Computed values

The initial uptake of HfI4 after the inhibitor butanal (100 Pa; a layer with a one-molecule gap in each cell wherever it stays) on pristine W(110) compared to a-SiO<sub>2</sub> with a surface OH density of 4.1 per nm² (precursor partial pressure 10 Pa) was studied in transition-state theory on r²SCAN+rVV10 (no better than guessing on published processes) (remark: this method missed its lab check on sticking probabilities; first steps on ideal surfaces, not a film's selectivity; one patch of a glass that a learned potential made; the reference surface relaxed to a lower form; the slab has a lower form; this approach missed its lab check on selectivity; uptake on W(110) may be too low), where its log10 of the relative uptake rate on W(110) versus SiO<sub>2</sub> at 150 °C equals 0.0.